{"compound": "silver pyrosilicate (010) surface", "space_group": "P2/c, monoclinic", "method": "DFT (r2SCAN)", "γ_surf [J/m2]": 0.40}
{"compound": "ordered Mg0.75Zn0.25Te (110) surface", "space_group": "P-43m, cubic", "method": "DFT (r2SCAN)", "γ_surf [J/m2]": 0.36}